| crystal | space group | case | theory | remark | result |
|---|---|---|---|---|---|
| substitutional As at a Si site of the coincidence interface joining Si-terminated NiSi2(111) to Ti-terminated TiN(111) | - | solute coverage 1 atom per 0.88 nm², 7:12 coincidence cell, 10.9° rotation, TiN strained -2.8% and -2.8% | r2SCAN meta-GGA | not checked against measurements; an idealized interface, with no sites tried inside the TiN; the conductor would break within itself first | bulk-to-free-surface segregation energy of a substitutional solute, bulk NiSi2 to NiSi2 fracture surface (negative ⇒ segregation favoured) -1.22 eV |
| germanium (space group Fd-3m) substitutionally doped with lead to 3.4×10²⁰ atoms/cm³ (0.781 atomic percent) | - | periodically doped with neutral impurities, r2SCAN cell parameters from before doping, excluding SOC, CB edge read at the L point | r2SCAN meta-GGA | not checked against measurements | no. of free carriers per dopant (host conduction or valence band) 0.00 |
| reaction Ru(tmm)(CO)3* → Ru(tmm)(CO)2* + CO* on Al-terminated RuAl(100) precovered with 5.0 C2H5 per nm² | - | 1.61 nm² cell, tmm: trimethylenemethane | harmonic transition-state theory on RPBE//rev-vdW-DF2 | DFT didn't follow the whole path; may be too fast, as any rise to the separated fragments isn't counted | log10 of the reactive sticking coefficient at 300 °C, neglecting site blocking by the layer -48.4 |
| hexagonal La2O3 | P-3m1, no. 164 | Sc dopant on a La site, net magnetization 1 μB (q = +1), 0 μB (q = 0) | DD-r2SCAN | the host itself traps this carrier about as well | trap level E_t − E_v (+/0) 1.10 eV; trap depth E_c − E_t (+/0) 4.93 eV |
| (101) surface of α-cristobalite SiO2 with a single-silanol density of 4.9 nm⁻² | - | surface O atom (bonded to Si, and to V of the adsorbate; 0.3 Å below the adsorbate-free surface's top heavy atom) beside the adsorbed product of the step O-VO(OiPr)2* + H → O-VO(OiPr)* + iPrOH (earlier: VO(OiPr)3 binds at O-H and loses OiPr as iPrOH), coverage = 0.61/nm2 | r2SCAN ΔSCF on r2SCAN+rVV10 geometries | its lab check passed, but had no case like this; the product may have lower forms | O 1s core-level binding energy (CLBE, from the surface's pre-adsorption vacuum level, aligned to one measured peak) 536.45 eV; O 1s relative binding energy (substrate line set to zero) -1.52 eV; initial-state contribution to the substrate-referenced oxygen 1s binding-energy shift -0.82 eV; final-state contribution to the O 1s core-level shift relative to the substrate peak -0.70 eV |
| molybdenum carbide (Mo2C) | Pbcn, no. 60 | interstitial Cl atom, minimum-energy Cl site, neighbors: 6 Mo and 3 C, with C dislodged from host lattice sites | r2SCAN meta-GGA | - | lowest of the three local vibrational mode energies of Cl (host atoms fixed) 34 meV; Cl vibrational energy ħω (middle of three modes, frozen host lattice) 48 meV; highest of the three localised-mode energies of chlorine (frozen host) 49 meV |
| oxygen interstitial defect in a-Ga-Zn-O, Ga/Zn = 2/1 | - | charge -2, as an oxide ion, with O bonded to Ga at 1.83 Å, Zn at 1.96 Å, Ga at 2.00 Å | r2SCAN meta-GGA | a learned potential made the glass | ω_max of the defect (harmonic, host fixed) 690 cm⁻¹; Bader charge q_Bader of that O -1.32 e |
| Aurivillius-phase SrBi2Ta2O9 | Cmc21, no. 36 | Mo dopant on a Ta site | DD-RSH-CAM | - | highest stable defect charge state 1 e; q_min (lowest stable charge state) -1 e |